{"compound": "amorphous indium-gallium oxide (1:1 In:Ga)", "system": "O atom (bonded to 5 In; 3.00 Å from the defect) at an O vacancy (charge +2; the missing O was bonded to 4 In; nearest metals In at 2.1 Å, In at 2.2 Å, In at 2.2 Å, In at 2.2 Å and Ga at 3.4 Å)", "method": "LAK on r²SCAN geometries", "remark": "such values missed their lab check; a learned potential made the glass", "quadrupole coupling C_Q of ¹⁷O [MHz]": 1.24}
{"compound": "nitrogen incorporated in place of oxygen in an amorphous oxide of In, Ga and Zn in the atomic ratio 2:3:1", "system": "fourfold O site in the pristine host, with Ga at 1.98 Å and In at 2.14, 2.20 and 2.28 Å", "method": "DD-PBE0", "remark": "a learned potential made the glass; not checked against measurements, and a related check on crystals missed; one site in one model", "transition level below conduction band (+1/-1) [eV]": 0.94, "transition level above valence band (+1/-1) [eV]": 2.54}
{"compound": "gas-phase reaction SiHClF₂ + HF → SiHF₃ + HCl", "method": "transition-state theory with Eckart tunneling on CCSD(T)//ωB97X-D3(BJ)", "remark": "the same calculation in ωB97M-V missed its lab check on rates", "log10 of the rate constant in cm³ molecule⁻¹ s⁻¹ (100 °C, high-pressure limit)": -28.8, "log10 of the rate constant in cm³ molecule⁻¹ s⁻¹ (200 °C, high-pressure limit)": -25.5, "log10 of the rate constant in cm³ molecule⁻¹ s⁻¹ (300 °C, high-pressure limit)": -23.3, "log10 of the rate constant in cm³ molecule⁻¹ s⁻¹ (400 °C, high-pressure limit)": -21.8}
{"compound": "HCOOH adsorbed on Si(111), with one Cl on each top Si atom", "system": "coverage 0.87 per nm², intact", "method": "ωB97M-V//r²SCAN+rVV10", "remark": "not checked against measurements", "adsorption energy (negative if bound) [eV]": -0.22}
{"compound": "a free-standing (001) film of 6 cation layers cut from antipolar orthorhombic (Pbca) ZrO2", "system": "indexed on a 10.1 × 5.3 × 5.1 Å cell, with 2 × (O replaced by 2 F) on each face per 53 Å² cell", "method": "r²SCAN+rVV10", "remark": "not checked against measurements", "surface stress along the cell's 5.26 Å edge (positive if tensile) [N/m]": -0.21, "surface stress perpendicular to the cell's 5.26 Å edge (positive if tensile) [N/m]": 0.73, "magnitude of the shear surface stress along the cell's 5.26 Å edge [N/m]": 0.02}
{"compound": "a-In–Ga–Zn–O with cation ratio In:Ga:Zn = 1:3:6", "system": "Zn atom (bonded to 3 O; to 4 O without the defect; 1.97 Å from the defect) at an O vacancy holding one H (charge -1; as H on metal; the missing O was bonded to 1 Ga and 3 Zn; nearest metals Zn at 1.5 Å, Ga at 1.7 Å, Zn at 2.0 Å, Zn at 2.3 Å and Ga at 3.5 Å)", "method": "HSE06 on r²SCAN geometries", "remark": "such values missed their lab check; a learned potential made the glass; metals trap two of the electrons, and in HSE06 such forms are almost never as stable as charge +1", "quadrupole coupling C_Q of ⁶⁷Zn [MHz]": 18.4}
{"compound": "a-SrTiO₃", "system": "reaction Sr-O + H2 → Sr-H + H-O of one molecule with one Sr-O bond, low-product bond of 2.47 Å, the attacked Sr in 8-fold O coordination, the leaving O linked to 1 Ti and 2 Sr at 102° and 117° to the bond", "method": "transition-state theory on r²SCAN+rVV10", "remark": "not checked against measurements; a learned potential made the glass; other bonds change too; the search is unsure in glasses with a metal; reducing the cations instead may be far more favourable; the attacked bond doesn't fully break; a higher saddle may lie on the way; no tunnelling or back reaction", "log10 of the rate constant in s⁻¹ (once the molecule is beside the bond, 400 °C)": 9.6, "log10 of the rate per bond in s⁻¹ (in equilibrium with the gas at 1 bar, 400 °C)": 0.1, "log10 of the rate constant in s⁻¹ (once the molecule is beside the bond, 900 °C)": 10.8, "log10 of the rate per bond in s⁻¹ (in equilibrium with the gas at 1 bar, 900 °C)": 2.8}
{"compound": "a free-standing (010) film of 5 cation layers cut from polar orthorhombic (Pca21) HfO2", "system": "polar axis c, bare", "method": "r²SCAN+rVV10", "remark": "not checked against measurements; it may have no barrier to the lower form; only metastable", "energy above the lowest structure found for this film [meV per cation]": 164}
{"compound": "(001)-oriented BaTiO₃/BaZrO₃ perovskite superlattice", "system": "2 and 2 cation planes in turn, stress-free, space group Pnc2", "method": "r²SCAN+rVV10", "remark": "not checked against measurements", "computed band gap [eV]": 3.19}
{"compound": "P42/nmc HfO₂ containing 3.12 cation% La, 3.12 cation% Y and compensating vacancies on 1.56% of O sites", "system": "relaxed lattice parameters and positions (zero stress), one Hf₃₀LaYO₆₃ SQS, no configurational averaging", "method": "DFT (LDA)", "remark": "the same calculation in r2SCAN+rVV10 missed its lab check; the tetragonal cell is distorted, and is tetragonal only on average", "mean static permittivity (at fixed strain)": 27.9, "lowest principal static permittivity (at fixed strain)": 21.9, "middle principal static permittivity (at fixed strain)": 29.7, "highest principal static permittivity (at fixed strain)": 32.2}
{"compound": "bare Ir(111) slab", "system": "surface Ir atom (bonded to 9 Ir, and to Cl of the adsorbate; 0.1 Å above the adsorbate-free surface's top heavy atom; one of 2 alike) beside intact adsorbed InCl3, 0.98 nm⁻² coverage", "method": "RPBE ΔSCF on r²SCAN+rVV10 geometries", "remark": "its lab check passed, but had no case like this; at best metastable, as a reacted form is lower", "core-level Ir 4f7/2 binding energy (from the Fermi level, calibrated to one measured line) [eV]": 60.60, "core-level Ir 4f7/2 binding-energy shift (relative to the substrate's own line) [eV]": -0.20}
{"compound": "a-In–Ga–Zn–O with cation ratio In:Ga:Zn = 2:1:3", "system": "O atom (neighbours Zn at 1.92 Å (which has 4 O), Ga at 2.07 Å (5 O), Zn at 2.24 Å (5 O), In at 2.30 Å (5 O), In at 2.34 Å (5 O); 2.88 Å from the defect) at an O vacancy (charge +2; the missing O was bonded to 3 In and 1 Zn; nearest metals In at 2.3 Å, In at 2.3 Å, In at 2.4 Å, Zn at 2.8 Å and Zn at 3.3 Å)", "method": "LAK ΔSCF on r²SCAN geometries", "remark": "not checked against measurements; a learned potential made the glass; without the cell's charged background, about 0.2 eV higher per unit of positive charge", "core-level O 1s binding-energy shift (relative to its element's mean in the defect-free film) [eV]": 0.19}
{"compound": "aqueous cleavage of the Si-Si bond of SiF-Si at a corner of a ten-atom cage cut from silicon and capped with H, as on a (111) face (a cluster model of silicon) by acid hydrolysis with H3O⁺", "system": "3 added explicit waters, c(etchant) = 1 mol/L, along the associative path", "method": "r²SCAN-D4/SMD//B3LYP-D4", "remark": "this method missed its lab check; no saddle was found, so a constrained structure stands in for it; probably too high, as the hydronium must stay beside the bond", "Gibbs energy of the second transition state relative to the separated reactants (Si-Si breaks and H transfer, 25 °C) [kJ/mol]": 162.3}
{"compound": "CuScP₂Se₆ monolayer with the CuInP₂S₆ prototype structure", "system": "homogeneous polarization reversal with the lattice held fixed", "method": "DFT (PBEsol)", "remark": "not checked against measurements", "switching barrier [meV per 10-atom cell]": 13.36}
{"compound": "alpha-alumina", "space_group": "R-3c, No. 167", "system": "point defect Re_Al, net magnetization 2 μB (q = 0), 1 μB (q = -1)", "method": "hybrid DFT (HSE06)", "remark": "such values missed their lab check", "relaxation energy (charge 0, from the geometry of charge -1) [eV]": 1.16, "Huang Rhys factor (charge 0, from the geometry of charge -1)": 16, "effective phonon energy (charge 0, along the 0/-1 configuration coordinate) [meV]": 62, "relaxation energy (charge -1, from the geometry of charge 0) [eV]": 1.08, "Huang Rhys factor (charge -1, from the geometry of charge 0)": 15, "effective phonon energy (charge -1, along the 0/-1 configuration coordinate) [meV]": 59}
{"compound": "IrAl₃ intermetallic", "space_group": "P6₃/mmc, No. 194", "system": "Na₃As-type crystal, [10-10] tensile test, cell otherwise free to relax", "method": "DFT (r2SCAN)", "strain energy (at 1% tensile strain) [meV/atom]": 0.6, "strain energy (at 2.5% tensile strain) [meV/atom]": 4.0, "strain energy (at 5% tensile strain) [meV/atom]": 15.2, "strain energy (at 7.5% tensile strain) [meV/atom]": 30.8, "strain energy (at 10% tensile strain) [meV/atom]": 51.8, "strain energy (at 12.5% tensile strain) [meV/atom]": 77.7}